Simulation summary

At the r2SCAN meta-GGA level, CuTlInGa₃ in No. 129 (NM calculation) shows a density of 7.87 g/cm³, a cohesive energy of 2.83 eV/atom and a states at Fermi level of 0.317 per eV per atom.